Computed values

Within r²SCAN with HSE06 band edges, the ZnO(000-1)–Mo2N interface (remark: this method failed its lab check) is found to have an n-SBH of -0.07 eV and a p-SBH of 2.57 eV.